Calculated properties

* TiMnCoGe (space group F-43m): B3PW91 calculated direct gap Eg,dir 1.709 eV
* orthorhombic GaAlBAs3 (space group Imm2): r²SCAN calculated direct gap Eg,dir 1.000 eV
* tetragonal ordered BeS0.5Se0.5 (space group I-42d), at 4 GPa: HSE calculated direct gap Eg,dir 3.619 eV
* cubic Ba2LuPO6 (space group Fm-3m), on the lattice of Ba2LuSbO6: HSE calculated direct gap Eg,dir 4.424 eV